We ran HSE06-D3(BJ)//r²SCAN+rVV10 with a CCSD(T) cluster correction on the etch step (*Si)(*SiH)SiF2 + HF(g) + H2O(g) → (*Si)SiF3 + *SiH2 + H2O(g) (HF breaking the Si-Si chain bond, with H2O as the proton's relay; once the site has reacted with 1 HF) on (110) surface of silicon with every outermost atom terminated by a single hydrogen atom (simulation cell of 1.25 nm²) (remark: r2SCAN+rVV10 missed its lab check on barriers; a lower path may exist) and found that its activation barrier (from the adsorbed state) is 1.68 eV, its transition-state energy (relative to the separated reactants) is 1.00 eV and its reverse barrier (from the adsorbed products) is 1.85 eV.
When the reaction Ru(dmbd)(CO)3 → Ru(dmbd)(CO)2* + CO (Ru(dmbd)(CO)3 = tricarbonyl(2,3-dimethylbutadiene)ruthenium) on β-Si3N4(0001) surface with OH and NH densities of 6.0 and 6.0 nm⁻², respectively (A = 1.50 nm² per cell) is calculated with ωB97M-V//r²SCAN+rVV10 (remark: r2SCAN+rVV10 missed its lab check on barriers; the slab has a lower form), the activation barrier (from the adsorbed state) is 1.46 eV and the transition-state energy (relative to the separated reactants) is 0.75 eV.
When the reaction C4H12NOSi* + H2O → C4H13NOSi + OH* at a full inhibitor layer of bis(dimethylamino)dimethylsilane (bound by SiMe2(NMe2)2 + H* → SiC4H12N* + C2H7N; 1.8 per nm²) on non-crystalline Al2O3 with 7.2 surface OH groups per square nanometer (A = 1.11 nm² per cell) is calculated with HSE06-D3(BJ)//r²SCAN+rVV10 (remark: r2SCAN+rVV10 missed its lab check on layers' densities and losses; one patch of a glass that a learned potential made; the slab has a lower form), the activation barrier (from the adsorbed state) is 1.20 eV, the transition-state energy (relative to the separated reactants) is 0.47 eV, the reaction energy (from the separated reactants to the adsorbed products) is 0.42 eV, the reaction energy (from the separated reactants to the separated products) is 1.11 eV and the desorption energy of the gaseous product is 0.69 eV.
We ran rev-vdW-DF2//r²SCAN+rVV10 on the etch step *IrCl2 + *Cl → IrCl3(g) (the Ir is an adatom, and takes Cl from the terrace) on Ir(111) with 1.0×10¹⁴ Cl/cm² on its terrace (surface area of 1.02 nm² per cell) (remark: not checked against measurements; a lower path may exist; a structure isn't fully relaxed; other bonds change too) and found that its activation barrier (from the start of the path) is 0.34 eV and its reverse barrier (from the adsorbed products) is 0.09 eV.
We ran r²SCAN+rVV10 on the etch step (*O)3SiF + H2O(g) → (*O)2SiF(OH) + *OH (H2O breaking the Si-O back bond) on a-SiO2, surface OH number density = 4.1 per nm² (1.45 nm² cell, Si site starting with one 1.58 Å bond to F and 1.60, 1.61 and 1.64 Å bonds to O) (remark: this method missed its lab check on barriers; a higher saddle may lie on the way; one patch of a glass that a learned potential made; one site of one small amorphous model; the reference surface relaxed to a lower form; the surface is metastable, as it has a lower form) and found that its activation barrier (from the adsorbed state) is 1.32 eV, its transition-state energy (relative to the separated reactants) is 0.62 eV and its reverse barrier is 1.99 eV.
We ran r²SCAN+rVV10 on the reaction CH3* + H* → CH4(g) (recombinative desorption) at two neighbouring atoms of a step's edge (Si-CH3 and Ge-H) on otherwise H-covered Si(001)-2×1 with unrebonded SB steps (4.73 nm² cell) (remark: this method missed its lab check on barriers; a spin crossing wasn't calculated; a state with two lone dangling bonds may have a lower, spin-polarized form) and found that its activation barrier is 2.70 eV.
When the etch step (*Ge)3GeBr + HBr(g) → (*Ge)2GeBr2 + *GeH (HBr breaking the Ge-Ge back bond) on (111) surface of germanium with every outermost atom terminated by a single bromine atom (simulation cell of 1.25 nm²) is calculated with rev-vdW-DF2//r²SCAN+rVV10 (remark: r2SCAN+rVV10 missed its lab check on barriers), the activation barrier (from the adsorbed state) is 3.11 eV, the transition-state energy (relative to the separated reactants) is 2.91 eV, the reverse barrier is 1.07 eV and the overall barrier (largest rise from any state to a later one) is 3.11 eV.
We ran rev-vdW-DF2//r²SCAN+rVV10 on the reaction N2(g) → N2* (addition to dangling bonds; one N atom bonds to each site) at an atom of a step's edge and the lower terrace's nearest (bare Si and bare C) on stepped 4H-SiC(000-1) surface with bilayer steps, H-terminated except at the reaction site (A = 2.62 nm² per surface cell) (remark: r2SCAN+rVV10 missed its lab check on barriers; a barrierless path may exist) and found that its activation barrier (from the adsorbed state) is 0.31 eV, its transition-state energy (relative to the separated reactants) is -0.13 eV, its reverse barrier is 0.69 eV and its overall barrier (largest rise from any state to a later one) is 0.31 eV.
We ran optB88-vdW//r²SCAN+rVV10 on the reaction MoCl5 → MoCl4* + Cl* at a full inhibitor layer of pinacolborane (bound by HBpin → BC6H12O2* + ½ H2; 2.6 per nm²) on bare (110) face of molybdenum (A = 1.54 nm² per cell) (remark: not checked against measurements; an unconfirmed saddle; the adsorbed precursor is ionized, so this holds only at about one per cell) and found that its activation barrier (from the adsorbed state) is 1.71 eV.
We ran RPBE//r²SCAN+rVV10 on the ligand transfer F* + Al(CH3)3 → CH3* + AlF(CH3)2, which hands CH3 to a top Al atom (originally bonded to 6 F) on 6-fold site of α-AlF3(01-12) (surface area of 1.92 nm² per cell) (remark: r2SCAN+rVV10 missed its lab check on barriers; a higher saddle may lie on the way; a lower path may exist; much of the barrier may be the way back from a partly reacted state; the saddle may be that of another motion) and found that its activation barrier (from the adsorbed state) is 1.41 eV, its transition-state energy (relative to the separated reactants) is 0.80 eV, its reverse barrier (from the adsorbed products) is 1.65 eV and its overall barrier (largest rise from any state to a later one, desorption included) is 1.41 eV.
We ran optB88-vdW//r²SCAN+rVV10 on the reaction O-H* + TiCl4 → O-TiCl3* + HCl on non-crystalline TiO2 with 4.1 surface OH groups per square nanometer (A = 1.46 nm² per cell) (remark: r2SCAN+rVV10 missed its lab check on barriers; a higher saddle may lie on the way; one patch of a glass that a learned potential made; the adsorbed molecule has a nearly broken bond) and found that its activation barrier (from the adsorbed state) is 0.43 eV.
When the reaction O-H* + MoO2Br2 → O-MoO2Br* + HBr on amorphous MoO3 with 4.1 OH per nm² (a model of molybdenum's native oxide) (1.46 nm² cell) is calculated with r²SCAN+rVV10 (remark: this method missed its lab check on barriers; from a constrained structure, not a true saddle; one patch of a glass that a learned potential made), the activation barrier (from the adsorbed state) is 0.98 eV and the transition-state energy (relative to the separated reactants) is 0.02 eV.
We ran RPBE//r²SCAN+rVV10 on the reaction O-Hf(C5H5)(NMe2)2* + H2O → O-Hf(C5H5)(NMe2)(OH)* + HNMe2 (co-reactant's ligand exchange; following O-H* + HfCp(NMe2)3 → O-Hf(C5H5)(NMe2)2* + HNMe2; the grafted Hf is bonded to one O and one OH of the surface) on hydroxyl-terminated hexagonal La2O3(0001) with a surface OH density of 10.0 nm⁻² (A = 1.20 nm² per surface cell) (remark: r2SCAN+rVV10 missed its lab check on barriers; the barrier may be largely the molecule's release from another site) and found that its activation barrier (from the adsorbed state) is 0.31 eV, its transition-state energy (relative to the separated reactants) is -0.01 eV and its reverse barrier (from an intermediate) is 0.13 eV.
When the reaction O-H* + Hf(NEtMe)4 → O-Hf(NEtMe)3* + HNEtMe (Hf(NEtMe)4 = tetrakis(ethylmethylamido)hafnium) at a full inhibitor layer of acetylacetone (enol) (bound by Hacac + OH* → C5H7O2* + H2O; 3.3 per nm²), less one molecule per cell, on non-crystalline HfO2 with 6.7 surface OH groups per square nanometer (A = 1.19 nm² per cell) is calculated with rev-vdW-DF2//r²SCAN+rVV10 (remark: not checked against measurements; crowded by its periodic images; one patch of a glass that a learned potential made), the activation barrier (from the adsorbed state) is 1.85 eV.
We ran rev-vdW-DF2//r²SCAN+rVV10 on the reaction N-H* + Si2H6 → N-SiH3* + SiH4 on amorphous Si2N2O surface terminated with 1.7 NH2, 3.4 OH and 3.4 NH groups per nm² (A = 1.18 nm² per cell) (remark: r2SCAN+rVV10 missed its lab check on barriers; its edge-sharing tetrahedra may be unusually reactive; one patch of a glass that a learned potential made; the slab has a lower form) and found that its activation barrier (from the adsorbed state) is 1.66 eV and its transition-state energy (relative to the separated reactants) is 1.24 eV.
We ran rev-vdW-DF2//r²SCAN+rVV10 on the reaction H* + H* → H2(g) (recombinative desorption) at two neighbouring top atoms (In-H and Ga-H) on H-covered GaN(0001) (H on three top atoms in four, 1.05 nm² cell) (remark: r2SCAN+rVV10 missed its lab check on barriers) and found that its activation barrier is 1.26 eV, its reverse barrier (from the adsorbed products) is 0.15 eV and its overall barrier (largest rise from any state to a later one, desorption included) is 1.26 eV.